DFT results

AgTaO3 [R-3] by a fit to the RPA's screening (on r²SCAN's bands) → screening parameter μ 1.40 Å⁻¹